Simulation summary

Calculations on triclinic Zn3Zr17HfN3 (P1) with PBEsol yield a density of states within about 0.4 eV of the Fermi energy of 0.854 states/eV per atom.
With HSE06, we obtain for neutral interstitial vanadium in rhombohedral CoRuVSi3 (R3m) (24 atoms per supercell) a density of states within about 0.4 eV of the Fermi energy of 0.311 states/eV per atom.
With r2SCAN, we obtain for a Cd-on-Cu substitution (Cd_Cu) in orthorhombic Cu2La2O5 (Pbam) (1 out of 8) a density of states within about 0.4 eV of the Fermi energy of 0.219 states/eV per atom.
With HSE06, we obtain for a neutral O vacancy (site 1 of 2) in FeZnSn2O6 (R3) (40-atom cell) a density of states within about 0.4 eV of the Fermi energy of 0.001 states/eV per atom, a cell spin magnetic moment of 16 μB and a largest local spin magnetic moment μ_spin of 3.544 μB.
Calculations on a neutral Nb vacancy defect (Vac_Nb) in hexagonal NbTa2N3 (P6_3/mmc) (48 atoms per supercell) with HSE12 yield a density of states within about 0.4 eV of the Fermi energy of 0.204 states/eV per atom.
With r2SCAN, we obtain for a neutral N vacancy (site 2 of 7) in In8N7As (Pm) (32-atom cell) a density of states within about 0.4 eV of the Fermi energy of 0.123 states/eV per atom.
Calculations on orthorhombic MoNi2Ge3 (Pmc2_1) with HSE06 yield a density of states within about 0.4 eV of the Fermi energy of 0.207 states/eV per atom.
Calculations on a neutral La vacancy defect (Vac_La) in trigonal Al3FeLa3Si2 (P31m) (27 atoms per supercell) with BEEF-vdW yield a density of states within about 0.4 eV of the Fermi energy of 0.658 states/eV per atom, a spin polarisation in the vicinity of the Fermi level of -25.25 %, a cell spin magnetic moment of 3.716 μB and a largest local spin magnetic moment μ_spin of 1.973 μB.
With r²SCAN+D3(BJ), we obtain for a neutral Sc vacancy defect (Vac_Sc) in tetragonal Ga5RuSc (P4/mmm) (28 atoms per supercell) a density of states within about 0.4 eV of the Fermi energy of 0.378 states/eV per atom.
With PBEsol, we obtain for neutral vanadium on the Ga site in Heusler GaRu2V (32 atoms per supercell) a density of states within about 0.4 eV of the Fermi energy of 0.446 states/eV per atom.
Calculations on a Se-on-Te substitution (Se_Te) in trigonal NiHf6Te2 (P31m) (1 out of 6) with HSE06 yield a density of states within about 0.4 eV of the Fermi energy of 0.472 states/eV per atom.
With r²SCAN+rVV10, we obtain for neutral Zr on the Zn site (Zr_Zn) in tetragonal ZnCo2Zr (P4/mmm) (32 atoms per supercell) a density of states within about 0.4 eV of the Fermi energy of 0.365 states/eV per atom.
With rev-vdW-DF2, we obtain for As9SeS5 (Cm) a density of states within about 0.4 eV of the Fermi energy of 0.397 states/eV per atom.
Calculations on Zn substituting for Cu (site 3 of 3) in Sr2LaCu9 (C2/m) (1 in 27) with r2SCAN yield a density of states within about 0.4 eV of the Fermi energy of 0.495 states/eV per atom.
Calculations on a Fe-on-Rh substitution (Fe_Rh) in cubic RhIrTiMg (F-43m) (1 out of 8) with r2SCAN (remark: doubtful) yield a density of states within about 0.4 eV of the Fermi energy of 0.256 states/eV per atom.
Calculations on hexagonal Au3Ge (P6_3/mmc) with r²SCAN-L yield a density of states within about 0.4 eV of the Fermi energy of 0.317 states/eV per atom.
With PBEsol, we obtain for an Au-on-Ag substitution (Au_Ag) in tetragonal AgW4 (I4/m) (1 out of 5) a density of states within about 0.4 eV of the Fermi energy of 0.771 states/eV per atom.
Calculations on tetragonal BiIn (P4/nmm) with MS-PBEl yield a density of states within about 0.4 eV of the Fermi energy of 0.326 states/eV per atom.
With LDA, we obtain for hexagonal Ni2ScSi (P6_3/mmc) a density of states within about 0.4 eV of the Fermi energy of 0.528 states/eV per atom.
Calculations on LiRhGa2 (Fm-3m) with TM yield a density of states within about 0.4 eV of the Fermi energy of 0.363 states/eV per atom.
With r2SCAN, we obtain for an In-on-Zn substitution (In_Zn) (next to 8 Ni) in trigonal Zn2Ni3Zr (P-3m1) (dopant: In, 6.25%) a density of states within about 0.4 eV of the Fermi energy of 0.623 states/eV per atom.
With HSE06+D3(BJ), we obtain for neutral Ta on the Zr site (Ta_Zr) in trigonal TaZrS2Te2 (P3m1) (24 atoms per supercell) a density of states within about 0.4 eV of the Fermi energy of 0.439 states/eV per atom.
Calculations on cubic InAg2Ho (Fm-3m) with r2SCAN yield a density of states within about 0.4 eV of the Fermi energy of 1.383 states/eV per atom, a spin polarisation in the vicinity of the Fermi level of -70.12 % and a largest local spin magnetic moment μ_spin of 3.496 μB.
Calculations on an Al-on-Sn substitution (Al_Sn) (site 2 of 2) in trigonal Sn3Sb2Se6 (P-31m) (1 out of 9) with PBEsol (remark: doubtful) yield a density of states within about 0.4 eV of the Fermi energy of 0.254 states/eV per atom.